Calculated properties

Compound; Symmetry; Case; Method; Remark; Net moment [μB per atom]
Mn4ZnGaC2; P-6m2; (11-20) surface, 4.3 Å film; r2SCAN meta-GGA; -; 1.5
Nb2MnSi2; #127; (100) facet, slab thickness = 9.5 Å; r²SCAN+rVV10; "not the ground state; doubtful"; 0.6
K2MnH6; #225; (110) facet, slab thickness = 11.4 Å; r²SCAN+rVV10; -; 0.3
MoRu2; -; (0001) thin film, ≈13 Å thick, Ru → Co substitution at the outermost Ru sites; DFT-LDA; -; 0.1
rocksalt americium phosphide; -; -; PBEsol+SOC; -; 2.8
VSn2; -; (0001) thin film, ≈7 Å thick, Sn → Pb substitution at the outermost Sn sites; r2SCAN meta-GGA; -; 1.1
Cs2NiBr5; #107; -; vdW-DF-C09; -; 0.1
Ba2NiN2; #139; -; r2SCAN meta-GGA; -; 0.4
RuFeSi; #63; (100) facet, slab thickness = 5.7 Å; DFT-LDA; -; 0.8
AgCrP2S6 (silver chromium thiophosphate); #13; isolated sheet, number of layers: 1; HSE03; not the ground state; 0.3
HfCrP; #189; (10-10) facet, slab thickness = 17.0 Å; DFT (PBEsol); -; 0.2
FeCoPt3Ni4; Cm; -; r2SCAN meta-GGA; -; 1.0